Zr2C (R-3m) by MS0 (remark: doubtful: it includes the strain energy of another functional's geometry) -> formation energy from the elements -0.67 eV/atom
Ru3IrCo3 (P3m1) by PET-OMat-S (machine-learned potential) -> formation energy from the elements 0.08 eV/atom
Hf₃Zr₂CN₄ (I4mm) by r2SCAN -> formation energy from the elements -1.76 eV/atom
Sn₃Si₆C (Imm2) by optB86b-vdW (remark: doubtful: it includes the strain energy of another functional's geometry) -> formation energy from the elements 0.36 eV/atom
InGaAs₂ (P4̄m2) by HSE06 -> formation energy from the elements -0.39 eV/atom
K₄NaLiB₂P₄ (Cm) by AM05 -> formation energy from the elements -0.35 eV/atom
HfTiN₂ (P6₃/mmc) by mBEEF (remark: doubtful: it includes the strain energy of another functional's geometry) -> formation energy from the elements -1.80 eV/atom
Pd₈AuZn₂ (C2/m) by PBEsol -> formation energy from the elements -0.26 eV/atom